At the r2SCAN meta-GGA level, Zr substituting for Hf at the (011) twin boundary in monoclinic HfO2 (substitution for Hf, distance to boundary plane 0.4 Å, q = 0, one solute atom every 1.13 nm²) (remark: not checked against measurements) shows a segregation energy E_seg (zero: solute substituting in bulk HfO2, negative: bound) of -0.01 eV.

According to r2SCAN meta-GGA, an O atom (bonded to 3 In and 1 Ga; 3.55 Å from the defect) at interstitial H (charge -1; as a hydroxyl; nearest metals In at 2.6 Å, Zn at 2.6 Å, In at 2.7 Å, Ga at 2.8 Å and Ga at 3.0 Å) in amorphous In-Ga-Zn oxide (In:Ga:Zn = 3:2:1) (remark: not checked against measurements; a learned potential made the glass; it may ionize in a larger cell; metals trap two of the electrons, and in HSE06 such forms are almost never as stable as charge +1; without the cell's charged background, about 0.2 eV higher per unit of positive charge; with the core hole its sign may differ) has an initial-state ΔBE(O 1s) vs. the O mean in the defect-free film of 0.21 eV and a defect-induced initial-state shift in the O 1s binding energy of the same atom of 0.03 eV.

At the HSE06 hybrid DFT level, oxygen vacancy (V_O) in the vicinity of the SiO2/Ge(001) interface (Δz = 0.4 Å into Ge from interface 2, site with coordination 2 (all Ge)) (remark: one site in one model; a metastable level; this method missed its lab check) shows an ε(-1/-2) − E_VBM, Ge of 0.47 eV, a (-1/-2) charge transition level below the CBM of Ge of 0.20 eV, a defect level (-1/-2) above E_V of a-SiO2 of 4.23 eV and a (-1/-2) charge transition level below the CBM of amorphous SiO2 of 3.24 eV.

At the LAK on r2SCAN geometries level, an O atom (bonded to 4 Zn; 2.84 Å from the defect) at an O vacancy with one H 3.2 Å away (charge -1; as H on metal; the missing O was bonded to 4 Zn; the metals nearest to the vacant site are Zn at 1.5 Å, Zn at 1.6 Å, Zn at 2.0 Å, Zn at 2.7 Å and Zn at 3.2 Å) in indium zinc oxide (amorphous, 1 In per 3 Zn) (remark: such values missed their lab check; a learned potential made the glass; it may ionize in a larger cell; metals trap two of the electrons, and in HSE06 such forms are almost never as stable as charge +1; the sign means little, as η is near 1) shows a NQCC C_Q for ¹⁷O of -2.04 MHz.